Q: What does r2SCAN give for BeTiGeO5 [Pnma]?
A: The density is 4.42 g/cm³, the energy above competing phases is 184 meV/atom and the cohesive energy is 5.82 eV/atom.

Q: What does r2SCAN give for C15 LaRh2 [Fd-3m]?
A: The density is 10.22 g/cm³, the energy above competing phases is -92 meV/atom, the cohesive energy is 5.67 eV/atom and the states at Fermi level is 0.41 per eV per atom.

Task: estimate the r2SCAN result for AuPdLi2 [P4/mmm].
Answer: density 9.35 g/cm³, energy above competing phases -10 meV/atom, cohesive energy 3.17 eV/atom and states at Fermi level 0.24 per eV per atom

Task: estimate the r2SCAN result for half-Heusler PtHfGe [F-43m].
Answer: density 12.82 g/cm³, energy above competing phases -242 meV/atom and cohesive energy 6.38 eV/atom

Task: estimate the r2SCAN result for Co10FeB3 [Fm-3m].
Answer: density 8.13 g/cm³, energy above competing phases 71 meV/atom, cohesive energy 5.12 eV/atom and states at Fermi level 0.95 per eV per atom

Q: What does PBEsol give for ScMoBC [Cmcm]?
A: The density is 6.06 g/cm³ and the states at Fermi level is 0.29 per eV per atom.

Task: estimate the r2SCAN result for PaOs2 [C2221].
Answer: density 18.95 g/cm³, energy above competing phases 13 meV/atom, cohesive energy 7.85 eV/atom and states at Fermi level 1.16 per eV per atom

Task: estimate the r2SCAN result for ZrSc2MgN4 [P4/mmm].
Answer: density 4.74 g/cm³, energy above competing phases 60 meV/atom, cohesive energy 6.16 eV/atom and states at Fermi level 0.19 per eV per atom

Q: What does r2SCAN give for AgCu2P6 [P21/c]?
A: The density is 4.60 g/cm³ and the cohesive energy is 3.57 eV/atom.

Q: What does r2SCAN+rVV10 give for AgTiO5As [Pna21]?
A: The density is 4.78 g/cm³, the energy above competing phases is 20 meV/atom and the cohesive energy is 5.07 eV/atom.

Q: What does r2SCAN give for Hf7C5Cl4 [P-3m1]?
A: The density is 9.34 g/cm³, the energy above competing phases is 25 meV/atom, the cohesive energy is 6.93 eV/atom and the states at Fermi level is 0.43 per eV per atom.

Task: estimate the r2SCAN+U result for TiAlFeO5 [Cmc21].
Answer: density 4.05 g/cm³ and energy above competing phases 37 meV/atom

Q: What does r2SCAN give for PdCa9 [Cmcm]?
A: The density is 2.01 g/cm³, the energy above competing phases is 9 meV/atom, the cohesive energy is 2.45 eV/atom and the states at Fermi level is 0.95 per eV per atom.

Q: What does r2SCAN give for Pd6Ba4Sb17 [I-43m]?
A: The density is 6.44 g/cm³, the energy above competing phases is 270 meV/atom, the cohesive energy is 3.17 eV/atom and the states at Fermi level is 0.58 per eV per atom.

Q: What does r2SCAN give for Sc6C2O2N [P-3m1]?
A: The density is 3.90 g/cm³, the energy above competing phases is 30 meV/atom, the cohesive energy is 6.47 eV/atom and the states at Fermi level is 0.30 per eV per atom.

Task: estimate the r2SCAN result for Zr2HfO6 [Imma].
Answer: density 5.92 g/cm³, energy above competing phases 43 meV/atom and cohesive energy 7.58 eV/atom